Formula, Symmetry, System, Method, Remark, Result, expt.
Bi2 Sn1 Zn1, "R3m, #160", -, GGA-PBE, -, average DOS within approximately ±0.2 eV of the Fermi level 0.172 states/eV per atom; mean carrier speed at the Fermi energy 5.535 10⁵ m/s, -
C4 Nb1 Ta3, "Cmmm, #65", -, PET-OMat-S (machine-learned potential), -, enthalpy of formation -0.61 eV/atom, -
Hf1 Se4 V1, "Cmmm, #65", "+3% [100] uniaxial strain, lateral dimensions fixed", PET-OMat-S (machine-learned potential), -, strain energy 10.04 meV atom⁻¹; tension-positive uniaxial stress 4.221 GPa, -
As1 B1, -, 2D slab, GGA-PBEsol, -, E_vac − E_VBM 4.96 eV, -
B4 Co1 Mn1, "Pmm2, #25", (001) plane strained biaxially by -1.2%, GGA-PBEsol, -, calculated electronic band gap 0.00 eV, -
WO2, P42/mnm, on the lattice of PbO2, GGA-PBEsol, -, average distance from each atom to its closest neighbor 2.109 Å; mean distance d_avg of the 6 nearest atoms from the W site 2.186 Å, -
O3 Sn1 Zn1, "C2/m, #12", -, HSE06@PBE, -, calculated electronic band gap 2.58 eV, O3 Sn1 Zn1 (phase not stated): band gap 3.5 eV (1e+20 carriers per cm³)
La1 O4 Ta1, "Pmn21, #31", -, SevenNet-l3i5 (machine-learned potential), -, enthalpy of formation -3.09 eV/atom, -
fcc Cu, -, -, vdW-DF-C09, -, average DOS within approximately ±0.2 eV of the Fermi level 0.285 states/eV per atom; mean carrier speed at the Fermi energy 11.37 10⁵ m/s, -
Ge1 Si1 Ti2, "Pmmm, #47", (001) plane strained biaxially by +3%, GGA-PBEsol, -, average DOS within approximately ±0.2 eV of the Fermi level 0.570 states/eV per atom; mean in-plane stress (negative in compression) 4.765 GPa, -
P1 Sn1, "P63/mmc, #194", wurtzite input cell, r2SCAN meta-GGA, doubtful: it includes the strain energy of another functional's geometry, ΔE relative to I4mm 72.33 meV atom⁻¹, -
Ti3Ge, Pm-3n, -, PET-OMat-S (machine-learned potential), -, bulk elastic modulus 115 GPa, -
Al2 As1 Ga2 P3, "Pm, #6", -, rSCAN, -, atomic volume 21.1 Å³/atom, -
Pt2CuAl, P4/mmm, "+3.6% uniaxial strain along [001], other dimensions held", DFT-LDA, without LO-TO splitting, top zone-centre optical mode 245 cm⁻¹, -
Ti3SnO8, C2/m, -, rigid-ion Morse (force field), -, atomic volume 10.8 Å³/atom, -
Al1 O3 Y1, "R-3, #148", under an applied pressure of 2 GPa, HSE06@PBE, -, calculated electronic band gap 6.67 eV, -